{"compound": "monoclinic ordered Sb2Se0.5Te2.5", "space_group": "P2/m", "system": "2D form, 2-layer", "method": "r2SCAN+D3(BJ)", "remark": "doubtful", "cleavage energy [J/m2]": 0.31}
{"compound": "monoclinic GaAl2", "space_group": "C2/c", "method": "PBE+D4", "density of states within about 0.2 eV of the Fermi level [states/eV per atom]": 0.382}